C2/c clinoferrosilite (FeSiO₃) | PBEsol+DMFT at 600 K | magnetic-ion contribution to the states at the poorer edge of that gap: 53 %
Fe₂Li₂Si₄O₁₁ (P1̄) | PBEsol+DMFT at 600 K | magnetic-ion contribution to the states at the poorer edge of that gap: 71 %
MnBi₂Te₄ (R3̄m) | PBEsol+DMFT at 600 K | magnetic-ion contribution to the states at the poorer edge of that gap: 0.00 %
ZnCoSi2O6 (C2/c) | PBEsol+DMFT at 600 K | magnetic-ion contribution to the states at the poorer edge of that gap: 0.00 %